Calculated properties

Task: estimate the r2SCAN meta-GGA result for Ba2LaCu2TaO8 [No. 123] (remark: has imaginary modes).
Answer: minimum phonon frequency (negative if imaginary) -95 cm-1 and phonon cutoff frequency 928 cm-1

Q: What does r²SCAN+U give for BFO (BiFeO3) [No. 6] (remark: has imaginary modes)?
A: The minimum phonon frequency (negative if imaginary) is -65 cm-1, the phonon cutoff frequency is 697 cm-1 and the highest LO phonon frequency at Γ is 680 cm-1.

Task: estimate the r2SCAN meta-GGA result for Ag3Zn2F7 [I4/mmm] (remark: has imaginary modes).
Answer: minimum phonon frequency (negative if imaginary) -119 cm-1, phonon cutoff frequency 554 cm-1 and highest LO phonon frequency at Γ 511 cm-1

Task: estimate the r2SCAN meta-GGA result for Y3TaO7 [No. 63] (remark: has imaginary modes).
Answer: minimum phonon frequency (negative if imaginary) -69 cm-1 and phonon cutoff frequency 886 cm-1

Q: What does r2SCAN meta-GGA give for CaTaBO5 [C2/c] (remark: has imaginary modes)?
A: The minimum phonon frequency (negative if imaginary) is -93 cm-1 and the phonon cutoff frequency is 1022 cm-1.

Q: What does r2SCAN meta-GGA give for K3Y(PO4)2 [P-3m1] (remark: has imaginary modes)?
A: The minimum phonon frequency (negative if imaginary) is -68 cm-1, the phonon cutoff frequency is 1215 cm-1 and the highest LO phonon frequency at Γ is 1215 cm-1.

Task: estimate the r2SCAN meta-GGA result for silver bismuth tungstate (AgBiW2O8) [No. 12] (remark: has imaginary modes).
Answer: minimum phonon frequency (negative if imaginary) -18 cm-1, phonon cutoff frequency 940 cm-1 and highest LO phonon frequency at Γ 936 cm-1

Q: What does r²SCAN+U give for FeZr2F11 [Ibam] (remark: has imaginary modes)?
A: The minimum phonon frequency (negative if imaginary) is -131 cm-1 and the phonon cutoff frequency is 690 cm-1.